Computed values

Calculations on a Ga atom (bonded to 4 O; 3.67 Å from the defect) at an O vacancy (charge 0; the missing O was bonded to 1 In and 2 Ga; nearest metals In at 1.6 Å, Ga at 1.7 Å, Ga at 2.4 Å, Ga at 3.2 Å and Ga at 3.7 Å) in amorphous In-Ga oxide (In:Ga = 1:2) with HSE06 on r²SCAN geometries (remark: such values missed their lab check; a learned potential made the glass) yield a ⁷¹Ga quadrupolar coupling constant C_Q of 15.0 MHz. Calculations on the reaction HCOOH* → COOH* + H* on Ru(0001) precovered with 1.3 chd per nm² (1.59 nm² cell, chd: 1,3-cyclohexadiene) with r²SCAN+rVV10//rev-vdW-DF2 (remark: the same calculation in rev-vdW-DF2 missed its lab check on clean surfaces' barriers; the search may have missed a lower arrangement of the layer; the clean surface's cell may differ in width) yield a change in apparent activation energy relative to the clean surface, both measured from the gas phase of 0.03 eV. Calculations on ZrO2 in space group Pca2₁ (No. 29) (biaxial strain -3% in the (011) film plane, domain-wall-free switching through Pbcm with oxygen anions penetrating the cation planes) with LDA (remark: the same calculation in r2SCAN+rVV10 missed its lab check; real films switch at far lower fields) yield an intrinsic coercive field from the maximum slope of the switching path, forward of 13.4 MV/cm and an Ec,int from the path's maximum slope, backward direction of 13.4 MV/cm. Calculations on a surface Hf atom (bonded to 4 O, and to O and F of the adsorbate; 0.8 Å below the adsorbate-free surface's top heavy atom) beside intact adsorbed hexafluoroacetylacetone (enol) on bare monoclinic HfO2(001) (coverage 0.95 per nm²) with HSE06 ΔSCF on r²SCAN+rVV10 geometries (remark: its lab check passed, but had no case like this; the surface is metastable, as it has a lower form; at best metastable, as a reacted form is lower; a bond of the surface opens; less sure for a transition metal in a compound) yield a Hf 4f7/2 relative binding energy (substrate line set to zero) of 0.35 eV. Calculations on oxygen vacancy (V_O) close to the interface between amorphous HfO2 and amorphous Al2O3 (layer: amorphous Al2O3, distance from interface 1: 0.1 Å, bonded atoms: 1 Al + 2 Hf) with HISS (remark: one site in one model; a metastable level in HSE06; the glass itself may hold the carrier; the same calculation in HSE06 missed its lab check) yield a (0/-1) charge transition level above the VBM of amorphous HfO2 of 5.50 eV. With PBEsol on HSE06 geometries, we obtain for the Be_Ga-Fe_Ga associate in β-gallium sesquioxide in C2/m (charge -1, spin 5/2, on the Ga site with 4 O at a mean 1.84 Å and the Ga site with 6 O at a mean 2.00 Å, about C1 symmetry, nucleus: Be with 4 O at 1.65 to 1.81 Å, part of the defect, 3.17 Å from the atom with the most spin) an isotropic hyperfine coupling constant for ⁹Be of -0.38 MHz, an axial component b of the beryllium-9 hyperfine tensor (A∥ = A_iso + 2b) of -0.37 MHz, a ⁹Be nuclear quadrupolar coupling constant CQ of 0.34 MHz and a net unpaired spin inside the atomic Voronoi polyhedron of 0.010 electrons. Calculations on an O atom (bonded to 4 Zn at 1.90 to 2.12 Å) in amorphous In-Zn oxide (In:Zn = 1:2) (defect-free, quenched sample 4) with r²SCAN with semicore states (remark: such values missed their lab check; a learned potential made the glass) yield a ¹⁷O QCC (C_Q) of -3.01 MHz. With HSE, we obtain for Ir_Zn in zinc telluride in F-43m a shortest Ir–Te separation, defect charge +1 of 2.55 Å, a displacement of Ir from the lattice site in charge state +1 of 0.28 Å, a shortest Ir–Te separation, defect charge 0 of 2.61 Å, a displacement of Ir from the lattice site in charge state 0 of 0.04 Å, a shortest Ir–Te separation, defect charge -1 of 2.56 Å and a displacement of Ir from the lattice site in charge state -1 of 0.26 Å. Calculations on the band of the antisymmetric Si-O stretch of O bonded to two Si (one mode per cell) at the reacting site before the step O-SiMe3* + SiH2(NEt2)2 → O-SiH2(NEt2)* + SiMe3(NEt2) (earlier: SiMe3(NMe2) binds at O-H and loses NMe2 as HNMe2) on (101) surface of α-cristobalite SiO2 with 4.9 Q³ silanols/nm² (in-plane cell area of 1.6 nm²) with GGA-PBEsol yield a mean length of the bonds involved in the stretch of 1.637 Å. With r²SCAN on r²SCAN+rVV10 geometries, we obtain for a freestanding (111)-oriented brookite (Pbca) TiO2 film 4 cation layers thick (top and bottom surfaces each with 4 HF added per 74 Å², Miller indices of the 9.2 × 5.4 × 5.1 Å cell) (remark: not checked against measurements; these methods wrongly put other TiO2 phases below rutile) a total energy minus the energies of bulk rutile (P42/mnm) and isolated HF at 0 K of -138.1 meV per cation and a bulk energy difference ΔE (parent crystal minus P42/mnm rutile) of -28.7 meV per cation. With r²SCAN, we obtain for a Ga atom (bonded to 4 O; 3.68 Å from the defect) at interstitial H (charge -1; as H on metal; nearest metals Zn at 1.7 Å, Zn at 1.7 Å, Ga at 2.6 Å, Ga at 3.0 Å and Zn at 3.6 Å) in amorphous In-Ga-Zn oxide (In:Ga:Zn = 1:3:2) (remark: such values missed their lab check; a learned potential made the glass; usually not the lowest form at this charge) a ⁷¹Ga quadrupolar coupling constant C_Q of 16.3 MHz and an EFG asymmetry parameter η of 0.41. With r²SCAN with semicore states, we obtain for a Zn atom (bonded to 4 O at 1.91 to 2.09 Å) in amorphous Ga-Zn oxide (Ga:Zn = 1:5) (defect-free, quenched sample 4) (remark: such values missed their lab check; a learned potential made the glass) a zinc-67 quadrupolar coupling C_Q of 27.6 MHz. With r²SCAN+rVV10 on rescaled r²SCAN geometries, we obtain for Cl bound to the Al vacancy in titanium monoaluminide in P4/mmm (Cl coordinated by 4 Ti and 4 Al, vacancy formation energy included, Cl from HCl releasing H2, removed Al referenced to elemental Al) (remark: not checked against measurements; run without spin, though r2SCAN would give the crystal moments) a heat of solution without zero-point correction of 2.50 eV and a zero-point-corrected dissolution energy (zero-point term from r²SCAN) of 2.49 eV. With HSE06-D3(BJ)//r²SCAN+rVV10, we obtain for the etch step (*Ge)2(*GeH)Ge(OH) + HBr(g) → (*Ge)(*GeH)GeBr(OH) + *GeH (HBr breaking the Ge-Ge back bond) on Ge(100)-(2×1), with one OH and one H on each dimer, and every OH on the same side of the row (at the Ge that starts bonded to O at 1.80, Ge at 2.44, Ge at 2.45 and Ge at 2.52 Å, whose 2.44 Å bond breaks, 1.28 nm² cell) (remark: not checked against measurements) an energy of reaction (infinitely separated reactants to product) of -0.38 eV. With r²SCAN on r²SCAN+rVV10 geometries, we obtain for a C atom (bonded to O and Mo, and to N of the surface; C-O 1.29 Å, C-Mo 2.20 Å, C-surface N 1.44 Å) of intact adsorbed Mo(CO)6 on pristine AlN(10-10) (coverage = 1.08/nm2) (remark: a bond of the surface opens; less sure, as electrons probably drifted into a level that the hole pulls down) a Bader charge on C in the core-hole state, including the charge of the hole of 0.07 e and an increase in the adsorbate's Bader electron population with the core hole (an overestimate of the charge transfer) of 0.73. With r²SCAN with half a core hole, we obtain for an O atom (of a hydroxyl; neighbours Ga at 1.99 Å (which has 5 O), Ga at 2.01 Å (6 O), In at 2.31 Å (6 O); H at 1.022 Å; 1.02 Å from the defect) at interstitial H (charge +1; as a hydroxyl; nearest metals Ga at 2.4 Å, Ga at 2.4 Å, Ga at 2.4 Å, In at 2.8 Å and In at 2.9 Å) in amorphous In-Ga oxide (In:Ga = 2:1) (1 eV broadening, energy scale calibrated to ZnO's measured peak) (remark: such values missed their lab check; a learned potential made the glass) a leading-edge position of the O K-edge XAS at σ_abs = 0.25 Mb of 533.47 eV, an E_centroid (O K-edge XAS, 528–548 eV) of 540.77 eV, a X-ray absorption peak energy Ep (O K edge, 1st of 2 peaks) of 536.1 eV and an O K-edge absorption peak energy (2nd of 2 peaks) of 542.0 eV. Calculations on a Zn atom (bonded to 4 O; 3.58 Å from the defect) at an O vacancy holding one H (charge +1; as H on metal; the missing O was bonded to 1 Ga and 3 Zn; nearest metals Zn at 1.8 Å, Zn at 2.0 Å, Zn at 2.3 Å, Ga at 2.9 Å and Zn at 3.4 Å) in amorphous indium gallium zinc oxide with an atomic ratio of In:Ga:Zn = 2:1:3 with LAK on r²SCAN geometries (remark: such values missed their lab check; a learned potential made the glass) yield a zinc-67 quadrupolar coupling C_Q of 19.6 MHz. With r²SCAN, we obtain for Hf on Si's site near the interface of monoclinic HfO2(001) on amorphous SiO2 (1.6 Å into the amorphous SiO2 from interface 2, at a site bonded to 4 O, Fermi level at the VBM of monoclinic HfO2, against hcp Hf and Si) (remark: one site in one model; not checked against measurements) a ΔEf, charge state 0 of -0.14 eV. With r²SCAN, we obtain for the chlorine-on-oxygen substitutional defect in amorphous indium-gallium-zinc oxide (In:Ga:Zn molar ratio of 5:1:6) (threefold O site in the pristine host, with Ga at 1.82 Å and In at 2.13 and 2.19 Å) (remark: a learned potential made the glass; not checked against measurements; one site in one model) a Fermi level, counted upwards from the conduction band minimum, at which the ion takes two electrons and parts into a neutral O vacancy and a distant ion (charge +1) of 0.82 eV. With r²SCAN+rVV10, we obtain for the band of the antisymmetric N-H stretch of NH2 bonded to Si (one mode per cell) at the reacting site after the step N-HfCl(NH2)2* + NH3 → N-Hf(NH2)3* + HCl (earlier: HfCl4 binds at N-H and loses Cl as HCl, then NH3 replaces the grafted group's Cl with NH2, releasing HCl (twice)) on NH2/NH-terminated β-Si3N4(0001) (6.0 NH2 nm⁻², 6.0 NH nm⁻²) (in-plane cell area of 1.5 nm²) (remark: such values missed their lab check in r2SCAN+rVV10; the product may have lower forms) a harmonic wavenumber of 3572 cm⁻¹, a Morse-corrected vibrational frequency of 3414 cm⁻¹ and a harmonic wavenumber ν̃ of the deuterated analogue (D instead of H) of 2630 cm⁻¹. With ωB97M-V/SMD//B3LYP-D4, we obtain for OH⁻ attack on the Si-O bond of the SiF3-OAl(OH)3⁻ cluster, a model of Al silicate, in water (explicit solvation by 3 further H2O, 1 mol dm⁻³ etchant, by an associative mechanism) (remark: this method missed its lab check; continuum solvation is poor at so high a charge; includes the metal's uptake of water; the metal may hold too few waters; forms with a further bridge, which can be much lower, were left out) an electronic energy of the product complex relative to the isolated reactants of -124.9 kJ mol⁻¹. Calculations on Be migration by the vacancy mechanism in MoN in Pnma (on Mo's site, paired with a vacancy of Mo, axes b < c < a) with r²SCAN (remark: not checked against measurements; the perfect host can distort, which makes this less sure; a structure wasn't relaxed in its final electronic state) yield a vacancy–solute binding energy, positive for attraction of 1.17 eV. Calculations on an Al atom (in AlBr2; bonded to 2 Br, and to 3 O of the surface) of the adsorbed product of the step O-H* + AlBr3 → O-AlBr2* + HBr on hydroxylated α-Al2O3(0001), with 15.3 bridging OH per nm² (coverage 0.73 per nm²) with r²SCAN ΔSCF on r²SCAN+rVV10 geometries (remark: not checked against measurements; the product may have lower forms) yield an Al 2p3/2 CLS relative to Al coordinated to 3 Br in an isolated AlBr3 molecule of -3.64 eV, an initial-state contribution to the Al 2p3/2 core-level shift relative to Al bonded to 3 Br in gas-phase AlBr3 of -2.93 eV and a final-state term of ΔBE(Al 2p3/2) vs. gas-phase AlBr3 (reference Al bonded to 3 Br) of -0.71 eV. With harmonic transition-state theory on optB88-vdW//rev-vdW-DF2, we obtain for Co(CO)4* dissociation to Co(CO)3* and CO* on the Si-terminated CoSi2(111) surface at a precoverage of 5.4 Co nm⁻² (in-plane cell area 1.12 nm²) (remark: the same calculation in rev-vdW-DF2 missed its lab check on clean surfaces' barriers; the program warned about an electronic state; no saddle, as the path falls straight to the products; may be too fast, as any rise to the separated fragments isn't counted) a reactive sticking coefficient at 300 °C (log10) of 0.0. With r²SCAN molecular dynamics, we obtain for the recoil ejection of ZnBr from the surface of surface of amorphous InGaZnO4, initially bare, where 0.9 O per nm² are each replaced by 2 Br (Zn at z_top − 1.53 Å (z_top = highest atom), ZnBr kicked as one unit along the outward normal with its shared ligands, bonded to the surface via 2 Zn-O, 1 Zn-Br and 1 Br-Zn, A = 1.16 nm², T = 0 K, 12.58 eV recoil, single trajectory) (remark: a learned potential made the glass) a potential energy change at 14.11 fs of 0.75 eV, a potential energy change at 25.51 fs of 1.58 eV, a potential energy change at 39.84 fs of 2.60 eV, a potential energy change at 55.27 fs of 3.49 eV, a potential energy change at 71.54 fs of 4.25 eV and a potential energy change at 88.47 fs of 4.69 eV. With G0W0@ωB97X-D3(BJ)//ωB97X-D3(BJ), we obtain for gaseous AlH(NHtBu) (name: (tert-butylamido)hydridoaluminium) (remark: not checked against measurements) a binding energy of occupied level 7, counted from the highest, with levels of like energy grouped of 13.2 eV, a binding energy of occupied level 8, counted from the highest, with levels of like energy grouped of 13.4 eV, a binding energy of occupied level 9, counted from the highest, with levels of like energy grouped of 13.5 eV, a binding energy of occupied level 10, counted from the highest, with levels of like energy grouped of 14.0 eV, a binding energy of occupied level 11, counted from the highest, with levels of like energy grouped of 14.5 eV and a binding energy of occupied level 12, counted from the highest, with levels of like energy grouped of 15.4 eV. With r²SCAN, we obtain for an extra S atom in amorphous MoN (in one cell, at the highest saddle of the easiest endless path, with nearby atoms N 1.64, Mo 2.30, Mo 2.42, Mo 2.44, Mo 2.71, Mo 2.72 Å away, without zero-point energy) (remark: not checked against measurements; an unconverged hop may be higher; for H in metallic glasses such barriers are mostly above the measured ones; a learned potential made the glass) an Ea per atom for permeation from triplet S2(g) of 3.01 eV. With r²SCAN, we obtain for Ti_i in 4H-carborundum (4H polytype, charge +2, 2 unpaired electrons) an interatomic separation r(Ti-C) for the 3 C atoms closest to Ti of 2.09 Å, a k_stretch(Ti–C) for the 3 nearest C atoms of 10.2 eV/Å², an interatomic separation r(Ti-Si) for the 3 Si atoms closest to Ti of 2.23 Å, a k_stretch(Ti–Si) for the 3 nearest Si atoms of 14.9 eV/Å², a distance from Ti to each of its 4th through 6th closest C neighbors of 2.35 Å and a Ti–C stretching force constant for the 4th to 6th nearest C atoms of 2.9 eV/Å². With GGA-PBEsol, we obtain for polar orthorhombic (Pca21) HfO2 with Ca on 6.25% of the cation sites and compensating vacancies on 3.12% of the O sites ((001) film at -2% biaxial strain, one quasi-random Hf30Ca2O62 cell, uniform polarization reversal through the tetragonal structure) (remark: the same calculation in r2SCAN+rVV10 missed its lab check; real films switch at far lower fields) an intrinsic coercive field from the maximum slope of the switching path, forward of 11.2 MV/cm and an Ec,int from the path's maximum slope, backward direction of 4.1 MV/cm. With PBE0-D3(BJ)/SMD//B3LYP-D4, we obtain for Si–O bond breaking in SiF3-OTi(OH)3 (a cluster representing titanium silicate) via H3O⁺-assisted hydrolysis in water (explicit solvation by 3 further H2O, 1 mol dm⁻³ etchant, by an associative mechanism) (remark: this method missed its lab check; the metal has fewer neighbors than in many solids, so may react far more easily than its film; the metal may hold too few waters; forms with a further bridge, which can be much lower, were left out) a maximum Gibbs energy rise from the reactants or any minimum to a later transition state at 25 °C of 50.4 kJ mol⁻¹ and a common logarithm of the transition-state theory (TST) rate per bond per second in 1 molar etchant at 25 °C of 4.0. Calculations on the surface step SiI3OC(CH3)(CHC(CH3)(O))* → I* + SiI2OC(CH3)(CHC(CH3)(O))* on Ni/Si-terminated NiSi (010) (cell setting b < a < c) with optB88-vdW//rev-vdW-DF2 (remark: not checked against measurements; a lower, chelated state may have been missed) yield a reaction energy relative to isolated adsorbed species, without coadsorbate interactions of -1.46 eV. With RPBE ΔSCF on r²SCAN+rVV10 geometries, we obtain for an F atom (bonded to C, and to Ti of the surface) of intact adsorbed CH3F on bare (001) surface of C54-TiSi2 (coverage = 0.64/nm2) (remark: not checked against measurements; the thin slab distorts; the surface is metastable, as it has a lower form) a F 1s binding energy shift relative to F bonded to C in gas-phase CH3F (work function of the adsorbate-free surface added) of -1.59 eV.